Simulation summary

| Formula | System | Theory | Remark | Mean bond distance of the stretching bonds [angstrom] |
|---|---|---|---|---|
| SiO₂ (amorphous, surface OH: 4.1 nm⁻²) | band of the antisymmetric Si-O stretch of O bonded to two Si (one mode per cell) at the reacting site after the step O-H* + Si(nPr)(OMe)3 → O-Si(nPr)(OMe)2* + MeOH, 1.5 nm² surface cell | rev-vdW-DF2 | one small patch, and a learned potential made the glass; the product may have lower forms | 1.624 |